[harmonic transition-state theory on optB88-vdW//rev-vdW-DF2] HCOOH* → HCO* + OH* on Mo(110) precovered with 7.1 F atoms/nm², A = 1.12 nm² (remark: the same calculation in rev-vdW-DF2 missed its lab check on clean surfaces' barriers; the layer rearranges into a higher form than its reference, and a lower one may exist; the barrier may be too high, as the path starts above the reactants' lowest state): base-10 logarithm of the forward reaction rate constant in s⁻¹ at 200 °C = 9.1, base-10 logarithm of the forward reaction rate constant in s⁻¹ at 300 °C = 9.8, base-10 logarithm of the forward reaction rate constant in s⁻¹ at 400 °C = 10.4, base-10 logarithm of the per-site reverse rate constant in s⁻¹ at 300 °C and unit coverages = -1.0
[harmonic transition-state theory on rev-vdW-DF2] the reaction CH3OH* → CH2OH* + H* on Rh(211) (remark: this method missed its lab check on barriers): base-10 logarithm of the forward reaction rate constant in s⁻¹ at 200 °C = 8.4, base-10 logarithm of the forward reaction rate constant in s⁻¹ at 300 °C = 8.9, base-10 logarithm of the forward reaction rate constant in s⁻¹ at 400 °C = 9.3, base-10 logarithm of the per-site reverse rate constant in s⁻¹ at 300 °C and unit coverages = 5.7, log10 of the reaction probability per incident gas molecule at 300 °C = -0.4
[harmonic transition-state theory on RPBE//rev-vdW-DF2] dissociation of adsorbed NH3 into adsorbed NH2 and H on CH-precovered Ru(0001) (9.8 CH per nm²), A = 1.02 nm² (remark: the barrier may be too high, as the path starts above the reactants' lowest state): base-10 logarithm of the forward reaction rate constant in s⁻¹ at 200 °C = 0.1, base-10 logarithm of the forward reaction rate constant in s⁻¹ at 300 °C = 2.2, base-10 logarithm of the forward reaction rate constant in s⁻¹ at 400 °C = 3.8, base-10 logarithm of the per-site reverse rate constant in s⁻¹ at 300 °C and unit coverages = 1.9
[harmonic transition-state theory on optB88-vdW//rev-vdW-DF2] PH3(ads) → PH2(ads) + H(ads) on CoSi(100) with mixed Co/Si termination (remark: the same calculation in rev-vdW-DF2 missed its lab check on barriers; the saddle is mainly another motion than the bond's breaking): base-10 logarithm of the forward reaction rate constant in s⁻¹ at 200 °C = 3.8, base-10 logarithm of the forward reaction rate constant in s⁻¹ at 300 °C = 5.4, base-10 logarithm of the forward reaction rate constant in s⁻¹ at 400 °C = 6.4, base-10 logarithm of the per-site reverse rate constant in s⁻¹ at 300 °C and unit coverages = 7.5, log10 of the reaction probability per incident gas molecule at 300 °C = 0.0
[harmonic transition-state theory on rev-vdW-DF2] CH2CHCH2 + O → CH2CCH2 + OH reaction with all species adsorbed on Ir(211) (remark: this method missed its lab check on barriers; a much lower path may exist): log10 of the forward reaction rate per site in s⁻¹ at unit coverages and 200 °C = -9.4, log10 of the forward reaction rate per site in s⁻¹ at unit coverages and 300 °C = -5.7, log10 of the forward reaction rate per site in s⁻¹ at unit coverages and 400 °C = -3.0, base-10 logarithm of the per-site reverse rate constant in s⁻¹ at 300 °C and unit coverages = -1.7
[harmonic transition-state theory on optB88-vdW//rev-vdW-DF2] the reaction AlH(CH3)2* → AlH(CH3)* + CH3* on Al-terminated θ-CuAl2(001) precovered with 21.9 Cu per nm², 1.46 nm² cell (remark: the same calculation in rev-vdW-DF2 missed its lab check on clean surfaces' barriers; the surface itself rearranges; the layer rearranges into a lower form than its reference; it may split as it lands; the layer has a lower arrangement that the search missed; counts from the reactant's rearranged layer; the top may be too high, as its layer is in a higher form than the reactant's; the layer is metastable): base-10 logarithm of the forward reaction rate constant in s⁻¹ at 200 °C = 5.3, base-10 logarithm of the forward reaction rate constant in s⁻¹ at 300 °C = 6.9, base-10 logarithm of the forward reaction rate constant in s⁻¹ at 400 °C = 8.0
[harmonic transition-state theory on r2SCAN+rVV10//rev-vdW-DF2] CH3N(C)CH2CH2NCH2(ads) → CH3N(C)CH2CH2NCH(ads) + H(ads) on NiAl(110) with mixed Al/Ni termination (remark: the same calculation in rev-vdW-DF2 missed its lab check on barriers): base-10 logarithm of the forward reaction rate constant in s⁻¹ at 200 °C = 9.3, base-10 logarithm of the forward reaction rate constant in s⁻¹ at 300 °C = 10.0, base-10 logarithm of the forward reaction rate constant in s⁻¹ at 400 °C = 10.5, base-10 logarithm of the per-site reverse rate constant in s⁻¹ at 300 °C and unit coverages = 7.2
[harmonic transition-state theory on r2SCAN+rVV10//rev-vdW-DF2] loss of one O atom from adsorbed HCHO to the surface, forming CH2* and O*, on Si-terminated TiSi2 (C54) (111) (remark: the same calculation in rev-vdW-DF2 missed its lab check on barriers): base-10 logarithm of the forward reaction rate constant in s⁻¹ at 200 °C = 6.6, base-10 logarithm of the forward reaction rate constant in s⁻¹ at 300 °C = 7.7, base-10 logarithm of the forward reaction rate constant in s⁻¹ at 400 °C = 8.6, base-10 logarithm of the per-site reverse rate constant in s⁻¹ at 300 °C and unit coverages = -2.0, log10 of the reaction probability per incident gas molecule at 300 °C = 0.0
[harmonic transition-state theory on optB88-vdW//rev-vdW-DF2] the reaction MoBr4* + H* → MoBr3* + HBr* on Si-terminated tetragonal MoSi2(112) (remark: the same calculation in rev-vdW-DF2 missed its lab check on barriers; only an estimate, as no saddle converged; further bonds break past the saddle): log10 of the forward reaction rate per site in s⁻¹ at unit coverages and 200 °C = -1.8, log10 of the forward reaction rate per site in s⁻¹ at unit coverages and 300 °C = 0.8, log10 of the forward reaction rate per site in s⁻¹ at unit coverages and 400 °C = 2.6, base-10 logarithm of the per-site reverse rate constant in s⁻¹ at 300 °C and unit coverages = -0.9
[harmonic transition-state theory on optB88-vdW//rev-vdW-DF2] the reaction SiH4* + Cl* → SiH3* + HCl* on Si-terminated NiSi2(111) (remark: the same calculation in rev-vdW-DF2 missed its lab check on barriers; only an estimate, as no saddle converged): log10 of the forward reaction rate per site in s⁻¹ at unit coverages and 200 °C = -3.1, log10 of the forward reaction rate per site in s⁻¹ at unit coverages and 300 °C = -0.6, log10 of the forward reaction rate per site in s⁻¹ at unit coverages and 400 °C = 1.1, base-10 logarithm of the per-site reverse rate constant in s⁻¹ at 300 °C and unit coverages = 5.3
[harmonic transition-state theory on r2SCAN+rVV10//rev-vdW-DF2] elementary step AlH(CH3)2F* + * → AlH(CH3)F* + CH3* on Al-terminated RuAl(100) (remark: the same calculation in rev-vdW-DF2 missed its lab check on barriers; an earlier saddle may be higher): base-10 logarithm of the forward reaction rate constant in s⁻¹ at 200 °C = 4.7, base-10 logarithm of the forward reaction rate constant in s⁻¹ at 300 °C = 6.1, base-10 logarithm of the forward reaction rate constant in s⁻¹ at 400 °C = 7.0, base-10 logarithm of the per-site reverse rate constant in s⁻¹ at 300 °C and unit coverages = 6.6
[harmonic transition-state theory on rev-vdW-DF2] the reaction CH3C(CH3)CH3* → CH3C(CH2)CH3* + H* on Mo/N-terminated β-Mo2N(001) (remark: this method missed its lab check on barriers): base-10 logarithm of the forward reaction rate constant in s⁻¹ at 200 °C = 10.5, base-10 logarithm of the forward reaction rate constant in s⁻¹ at 300 °C = 11.0, base-10 logarithm of the forward reaction rate constant in s⁻¹ at 400 °C = 11.3, base-10 logarithm of the per-site reverse rate constant in s⁻¹ at 300 °C and unit coverages = 6.2